1. a-SiO₂ with an OH site density of 4.1 sites/nm², reaction [C2H2N3]* + HfCl4 → Cl* + [C2H2N3]HfCl3 at a full inhibitor layer of 1,2,4-triazole (bound by triazole + OH* → C2H2N3* + H2O; 3.4 per nm²), surface cell area 1.45 nm², p = 10 Pa: transition-state theory on r2SCAN+rVV10 (remark: not checked against measurements; one patch of a glass that a learned potential made; the slab has a lower form; with estimated vibrations) −k_B d ln k_des/d(1/T) of the gaseous product at 250 °C 0.87 eV, log10 of the pre-exponential factor for product desorption in s⁻¹ at 250 °C 19.2, log10 of the rate coefficient for desorption of the gaseous product in s⁻¹ at 250 °C 10.8
2. a-Si₃N₄ slab terminated by NH₂ (4.3 nm⁻²) and NH (4.3 nm⁻²), reaction [C6H4N3]* + HfCl4 → Cl* + [C6H4N3]HfCl3 at a full inhibitor layer of benzotriazole (bound by benzotriazole + NH2* → C6H4N3* + NH3; 3.4 per nm²), less one molecule per cell,, surface cell area 1.16 nm², p = 10 Pa: transition-state theory on optB88-vdW//r2SCAN+rVV10 (remark: not checked against measurements; its edge-sharing tetrahedra may be unusually reactive; one patch of a glass that a learned potential made; the slab has a lower form; with estimated vibrations) −k_B d ln k_des/d(1/T) of the gaseous product at 250 °C 1.40 eV, log10 of the rate coefficient for desorption of the gaseous product in s⁻¹ at 250 °C 6.9